First-principles data

- phosphorus segregated at the Cu(111)∥C-terminated 3C-SiC(-1-1-1) coincidence interface, 0.72 nm² of interface per solute atom, surface cell ratio 13:9, relative rotation 13.9°, residual SiC strain -1.4% / -1.4%: r²SCAN (remark: not checked against measurements; an idealized interface, with no sites tried inside the SiC; includes a transfer of charge that parted faces wouldn't have) free-surface segregation energy, solute on the SiC fracture surface, referenced to a substitutional site in bulk copper (negative if bound) -1.73 eV
- F at the Cu(001)/TiN(001) coincidence interface, 0.83 nm² of interface per solute atom, surface cell ratio 13:9, relative rotation 33.7°, residual TiN strain 1.5% / 1.5%: r²SCAN (remark: not checked against measurements; an idealized interface, with no sites tried inside the TiN) free-surface segregation energy, solute on the TiN fracture surface, referenced to a substitutional site in bulk copper (negative if bound) -3.86 eV
- Zn at the Cu(111)/N-terminated wurtzite AlN(000-1) coincidence interface, 0.72 nm² of interface per solute atom, surface cell ratio 13:9, relative rotation 13.9°, residual AlN strain -2.2% / -2.2%: r²SCAN (remark: not checked against measurements; an idealized interface, with no sites tried inside the AlN; the cell's two interfaces act on each other across the thin layer; the conductor would break within itself first; the fracture surfaces are metastable; includes a transfer of charge that parted faces wouldn't have) free-surface segregation energy, solute on the AlN fracture surface, referenced to a substitutional site in bulk copper (negative if bound) -1.96 eV
- Na-doped Cu Σ5 (310)[001] symmetric tilt grain boundary (fcc), area per solute atom of 0.81 nm²: r²SCAN (remark: not checked against measurements) surface segregation energy from a substitutional site in bulk Cu, solute at its most stable site on either fracture surface (negative if bound) -2.78 eV
- Zr at the coincidence interface of Cu(111) with Ti(0001), one solute atom per 0.66 nm², matched at 4:3 surface cells, rotated by 30°, Ti strained by -0.6% and -0.6%: r²SCAN (remark: not checked against measurements; an idealized interface, with no sites tried inside the Ti; the conductor would break within itself first) surface segregation energy E_seg^surf relative to substitution in bulk Cu, solute on the Cu fracture surface (negative if bound) -0.36 eV